Formula & System & Functional & Remark & Result \\
\hline
one H sitting in an O vacancy of amorphous In-Ta oxide having In:Ta = 5:1 & q = -1, H–In = 1.77 and 2.12 Å, nearest O at 2.44 Å from H & r2SCAN & a learned potential made the glass; this method's wavenumbers just missed their lab check & highest H vibrational frequency in the harmonic approximation 1612 cm^-1; Bader atomic charge of H -0.43 e \\
(111) face of bare nickel & ordered monolayer of the thiol C11H25NS (R-SH → RS* + ½ H2, R = 11-aminoundecyl) & BEEF-vdW on rev-vdW-DF2 geometries & not checked against measurements; a small difference, which magnifies errors & differential reaction energy per molecule from 3.85 to 4.81 molecules/nm² (negative = favorable) -1.5 eV; differential reaction energy per molecule from 4.81 to 5.50 molecules/nm² (negative = favorable) -2.4 eV \\
fluorinated m-HfO2(-111) with 18.3 F/nm² & reaction Hf* + 4 F* + 2 H2O(g) → Hf vacancy + HfF2(OH)2(g) + 2 HF(g) at a top Hf atom (originally bonded to 6 F; already out on the surface, 6.3 Å from its lattice site), reconstructed surface, 1.31 nm² cell & ωB97M-V//r2SCAN+rVV10 & r2SCAN+rVV10 missed its lab check on which materials etch; the surface has many rebuilt forms, and lower ones may exist; the surface is metastable, as it has a lower form & overall reaction energy per atom removed 3.54 eV \\
clean (111) surface of iridium & C atom (in C8H20N2Si; bonded to 3 H and C; one of 6 alike) of reacted SiH2(NHtBu)2 (split into C8H20N2Si (on Ir) and 2 × H (on Ir)), coverage 0.63 × 10¹⁴ cm⁻² & r2SCAN ΔSCF on r2SCAN+rVV10 geometries & its lab check passed, but had no case like this; other products may be lower; the hole is probably overscreened in this small cell; a charge-transfer final state, so the main line may lie higher & EB(C 1s) (EF = 0, calibrated to one experimental line) 284.69 eV \\